rev-vdW-DF2 run on N2 adsorbed on Si-terminated tetragonal MoSi2(112) finished: N-N bond length within the adsorbate = 1.10 Å